Simulation summary

## polar orthorhombic (Pca21) HfO2 with Ce on 6.25% of the cation sites, biaxially strained (-2%) (111) film, single Hf30Ce2O64 SQS, coherent polarization reversal by exchange of the polar and nonpolar spacer layers
DFT-PBEsol results
remark: not checked against measurements
switching barrier: 47.8 meV per formula unit
energy of the reversed state relative to the start, with the dopants left in place: 0.0 meV per formula unit
spontaneous polarization (half the charge switched along c): 54.5 μC/cm²

## F-covered monoclinic ZrO2(-111), 18.0 F atoms/nm², reaction ZrCl2* + F* + SiCl4(g) → ZrCl3* + SiFCl3(g) at a top Zr atom (originally bonded to already come out onto the surface, 6.4 Å from its site, and has 6 F), on a reconstructed surface, cell area 1.33 nm²
RPBE//r2SCAN+rVV10 results
remark: not checked against measurements; the surface has many rebuilt forms, and lower ones may exist; the surface is metastable, as it has a lower form
reaction energy of the ligand's uptake: -0.09 eV